Compound  Space group  Method  Result
Zn3Ag2Pt  No. 65  DFT-r2SCAN  small-sphere absorption in water over the 400–700 nm range 33 μm²/μm³; small-sphere absorption in water over the 700–1350 nm range 1.3 μm²/μm³
Al3CrZr2  No. 194  DFT-r2SCAN  imaginary dielectric function ε2 (interband only) at 0.5 eV 30; imaginary dielectric function ε2 (interband only) at 0.75 eV 29; imaginary dielectric function ε2 (interband only) at 1 eV 31; imaginary dielectric function ε2 (interband only) at 1.25 eV 27; imaginary dielectric function ε2 (interband only) at 1.5 eV 27; imaginary dielectric function ε2 (interband only) at 2 eV 23
Ta6Fe5Co  Immm  DFT-r2SCAN  volume 14.4 Å^3/atom
In2Pd9Sb  No. 123  DFT-r2SCAN  imaginary dielectric function ε2 (interband only) at 0.5 eV 45; imaginary dielectric function ε2 (interband only) at 0.75 eV 38; imaginary dielectric function ε2 (interband only) at 1 eV 41; imaginary dielectric function ε2 (interband only) at 1.25 eV 42; imaginary dielectric function ε2 (interband only) at 1.5 eV 43; imaginary dielectric function ε2 (interband only) at 2 eV 27
Cr2Sc2Ge2C  No. 12  DFT-r2SCAN  scandium 3d density of states at the Fermi energy per eV per scandium atom 0.46; chromium 3d density of states at the Fermi energy per eV per chromium atom 0.64; germanium 4s density of states at the Fermi energy per eV per germanium atom 0.015; germanium 4p density of states at the Fermi energy per eV per germanium atom 0.11; carbon 2p density of states at the Fermi energy per eV per carbon atom 0.069
CoFeB2  No. 31  DFT-r2SCAN  imaginary dielectric function ε2 (interband only) at 0.5 eV 34; imaginary dielectric function ε2 (interband only) at 0.75 eV 40; imaginary dielectric function ε2 (interband only) at 1 eV 37; imaginary dielectric function ε2 (interband only) at 1.25 eV 36; imaginary dielectric function ε2 (interband only) at 1.5 eV 33; imaginary dielectric function ε2 (interband only) at 2 eV 23
NiFe3  No. 139  DFT-r2SCAN  imaginary dielectric function ε2 (interband only) at 0.5 eV 43; imaginary dielectric function ε2 (interband only) at 0.75 eV 28; imaginary dielectric function ε2 (interband only) at 1 eV 22; imaginary dielectric function ε2 (interband only) at 1.25 eV 21; imaginary dielectric function ε2 (interband only) at 1.5 eV 20; imaginary dielectric function ε2 (interband only) at 2 eV 19
W5Nb2Ta  No. 139  DFT-r2SCAN  5d-projected electron count per Ta site in the occupied bands 4.0; band center ε_5d − EF of occupied Ta states -2.38 eV; 4d-projected electron count per Nb site in the occupied bands 4.3; band center ε_4d − EF of occupied Nb states -2.23 eV; 5d-projected electron count per W site in the occupied bands 4.9; band center ε_5d − EF of occupied W states -2.32 eV
SnDyLi  No. 186  DFT-r2SCAN  5d-projected electron count per Dy site in the occupied bands 2.0; band center ε_5d − EF of occupied Dy states -1.84 eV; 5s-projected electron count per Sn site in the occupied bands 1.4; band center ε_5s − EF of occupied Sn states -7.26 eV; 5p-projected electron count per Sn site in the occupied bands 3.5; band center ε_5p − EF of occupied Sn states -1.81 eV
RuTaGe  No. 46  DFT-r2SCAN  mean Ta Bader volume 14.0 Å3; mean Ru Bader volume 16.5 Å3; mean Ge Bader volume 15.2 Å3
Mn2Cr  No. 194  DFT-r2SCAN  formation enthalpy 0.19 eV atom⁻¹
KFe3S2O14H6  No. 166  r²SCAN+U  3p-projected electron count per S site in the occupied bands 1.2; VBM-referenced center of mass of the occupied S 3p partial DOS -6.90 eV; 2p-projected electron count per O site in the occupied bands 5.0; VBM-referenced center of mass of the occupied O 2p partial DOS -3.57 eV
VCoCs2S4  No. 70  DFT-HSE06  theoretical bandgap energy 1.65 eV
AlK3S3  No. 12  r²SCAN+rVV10  3p-projected electron count per K site in the occupied bands 6.0; VBM-referenced center of mass of the occupied K 3p partial DOS -12.92 eV; 3p-projected electron count per Al site in the occupied bands 1.7; 3p-projected electron count per S site in the occupied bands 5.1; VBM-referenced center of mass of the occupied S 3p partial DOS -1.18 eV
Ga2PdMg2  No. 12  DFT-r2SCAN  real permittivity ε′ at 633 nm -11; imaginary permittivity ε″ at 633 nm 15
Y6AgIn2  P42/mnm  DFT-r2SCAN  formation enthalpy -0.34 eV atom⁻¹